quartz-type gallium orthophosphate by HSE06 -> net magnetic moment 0.00 μB per atom
BaSn2O3 (C2/c), (111) surface by r2SCAN+rVV10 -> semilocal electron affinity 2.55 eV, semilocal ionisation energy 3.83 eV
Sc2Ni3Ir (R-3m), (02-21) surface, no spin by r²SCAN -> surface energy 2.07 J/m²
S4Te2Zr3 (No. 156) by r2SCAN+rVV10 -> formation energy -1.54 eV per atom